At the PBEsol+DMFT level, Hf2Mo2C3Si (space group P3m1) shows a largest lasting magnetic moment of any d shell in the paramagnetic regime of 0.170 Bohr magnetons and a max. instantaneous d moment of 1.743 Bohr magnetons.

At the r2SCAN+SOC level, TaPt8 (space group I4/mmm) (remark: doubtful: it includes the strain energy of another functional's geometry) shows an enthalpy of formation of -0.41 eV/atom.

At the r2SCAN level, Hf replacing Ti (Hf_Ti) (site 1 of 2) in Ti4SnC2Se (space group P-6m2) (1 in 16) shows a DOS near E_F (about ±0.4 eV) of 0.416 states/eV per atom.

According to HSE06, a neutral Ge interstitial (Ge_i) in La5Ge2Sb (space group Fmmm) (32-atom cell) has a DOS near E_F (about ±0.4 eV) of 0.750 states/eV per atom.

According to PBEsol, a neutral As-on-Ga antisite (As_Ga) (site 7 of 7) in Ga7P4As3 (space group Cm) (42-atom cell, from the pure elements) has a formation enthalpy of 2.30 eV.

According to rVV10, Hf5S4Se4Te2 (space group Cm) has a DOS near E_F (about ±0.4 eV) of 0.147 states/eV per atom.

According to HSE06, the (100) facet of Ta2AuAl (space group I4/mmm) (5.8 Å film) has a DOS near E_F (about ±0.2 eV) of 0.598 states/eV per atom.

According to PBEsol, Ti3CrPt12 (space group P4/mmm) has a cell parameter a of 3.892 Å and a c-axis length of 15.57 Å.

At the PET-OMat-S (machine-learned potential) level, Cl replacing S (Cl_S) (site 1 of 3) in Ag2CdSiS4 (space group Pmn2_1) (1 in 16) shows a substitution energy E_sub of -0.03 eV.

According to PBEsol, the neutral C interstitial (C_i) in Au7AgGa2Sb2 (space group I4/mmm) (24-atom cell, from the pure elements) has a formation enthalpy of 3.09 eV.

At the optB86b-vdW level, the (010) facet of Pu (plutonium) (space group Fddd) (9.7 Å film) shows a DOS near E_F (about ±0.2 eV) of 2.790 states/eV per atom.

According to HSE06, the (11-20) facet of SrCaPtAl (space group R3m) (12.9 Å film) has a work function φ of 3.09 eV.

According to r2SCAN+rVV10, the (100) facet of Sr2In2O5 (space group C2/m) (9.6 Å film) has an electron affinity of 2.38 eV.

According to r2SCAN, the (110) facet of LaSc5Zn4 (space group P4/mmm) (7.0 Å film) has a calculated energy band gap of 0.00 eV.

At the HSE06 level, TaGaOCl4 (space group C2) (remark: doubtful: it includes the strain energy of another functional's geometry) shows an enthalpy of formation of -1.56 eV/atom.

According to SG4, the (110) facet of Cu2HgGeS2Te2 (space group Fmm2) (11.6 Å film) has an IP of 5.08 eV.

According to LDA, the (001) facet of CdGa2GeO6 (space group C2/c) (10.5 Å film) has an IP of 7.24 eV.

At the r2SCAN+D3(BJ)-ATM level, a sheet of ZrTe shows a calculated occupied-unoccupied gap of 0.000 eV.

At the rMS-RPBEl level, a two-dimensional (2D) nanosheet of PtNiS4 (space group P2/m) (1 layer) shows an IP of 6.07 eV.

At the vdW-DF-cx level, Pb substituting for Sn in a sheet of SnPt2Se6 (1 in 4) (remark: doubtful: it includes the strain energy of another functional's geometry) shows a substitution energy E_sub of 0.95 eV.

At the HSE06+D3(BJ) level, the neutral F interstitial (F_i) in Bi2Sb2SeTe5 (space group C2/m) (30-atom cell, from the pure elements) (remark: doubtful: it includes the strain energy of another functional's geometry) shows a formation enthalpy of -1.96 eV.

According to r2SCAN, SrRhAs (space group P2_13) has a cell parameter a of 6.528 Å, a volumetric mass density of 6.338 g cm⁻³, a mean NN distance of 2.659 Å and a minimum interatomic distance of 2.364 Å.

According to PBEsol, the (100) facet of CaRh2GaGe (space group I4mm) (10.4 Å film) has a specific surface energy of 1.64 J/m².

According to optB88-vdW, the (0001) facet of D019 MoIr3 (6.6 Å film) (remark: doubtful: it includes the strain energy of another functional's geometry) has a specific surface energy of 2.94 J/m².